First-principles data

AuCuSn8 in C222 was studied in DFT (PBE), where its K0 equals 51 GPa.
Within DFT (PBE), Ti2NCl in P-6m2, No. 187 is found to have a K0 of 138 GPa.
A (010) slab of GeSiN2O in Cc, No. 9 (11.4 Å thick film) was studied in DFT (PBE), where its ionization energy equals 6.60 eV.
Within MACE-MPA-0 (machine-learned potential), a neutral native cesium interstitial in Cs2AgYBr6 in Fm-3m, No. 225 (30-atom supercell, referenced to the pure elements) is found to have a formation energy of 0.40 eV.
The (100) surface of Ga4AlSb5 in Imm2 (6.5 Å film) was studied in PET-MAD-S 1.6 (machine-learned potential), where its E_surf equals 0.61 J m⁻².
Y2Ni2SiTe in R3m, No. 160 was studied in DFT-LDA, where its me* equals 0.52 m0.
The (11-20) surface of SnSiC2 in P3m1 (8.4 Å film) was studied in DFT (PBE), where its average nearest-neighbor distance ⟨dNN⟩ equals 1.956 Å, its z_max − z_min of the slab's atomic positions equals 7.379 Å and its shortest interatomic distance equals 1.753 Å.
Within PBE0@PBE, a neutral carbon antisite on the silicon site (site 5 of 5) in SnSi5C6 in Cm, No. 8 (supercell size: 24 atoms) is found to have a calculated largest Eg near the Fermi energy of 2.189 eV and a calculated energy gap between occupied and unoccupied states of 2.189 eV.
Within PBE+D3, MgZn5O6 in Cm, No. 8 is found to have a calculated energy band gap of 1.07 eV.
A neutral vacant silicon site (site 13 of 15) in GeSi15 in P3m1, No. 156 (supercell size: 48 atoms) was studied in DFT (PBEsol) (remark: doubtful: the moment doesn't fit the electron count, so bands are partly filled on this k-mesh), where its total spin moment ms of the cell equals 0.504 Bohr magnetons and its maximum site-projected spin moment equals 0.054 Bohr magnetons.
Within DFT (PBE), Mg3Zn2CdTe6 in P31m (remark: doubtful: it includes the strain energy of another functional's geometry) is found to have a formation energy referenced to the P3m1 phases of MgZnTe2 and MgCdTe2 of -3.425 meV atom⁻¹.
A (11-20) slab of CoNiGeSi3 in R3m, No. 160 (5.7 Å thick film) was studied in r2SCAN meta-GGA, where its E_surf equals 1.56 J m⁻².